Computed values

We ran DFT-r2SCAN on Al5NP3As (Imm2) and found that its theoretical band-gap energy is 1.5 eV. When IrPdCuGa(110) (F-43m) (10.6 Å thick film) is calculated with optB88-vdW, the theoretical band-gap energy is 0.0 eV. We ran DFT-HSE06 on ScHf4N4(001) (I4/m) (6.7 Å thick film) and found that its theoretical band-gap energy is 0.0 eV. When Ta3Ge2(100) (P4/mbm) (3.4 Å thick film) is calculated with HSE03, the theoretical band-gap energy is 0.0 eV. When Ru3PtNi2 (Pmma) is calculated with HSEsol, the theoretical band-gap energy is 0.0 eV. We ran GAM on LiBaGaP2 (C2/m) and found that its theoretical band-gap energy is 0.9 eV. We ran HISS on KAuS3 (C2/c) and found that its theoretical band-gap energy is 3.2 eV. When Ti6PtTe2(10-10) (P-62m) (18.7 Å thick film) is calculated with DFT-HSE06, the theoretical band-gap energy is 0.0 eV.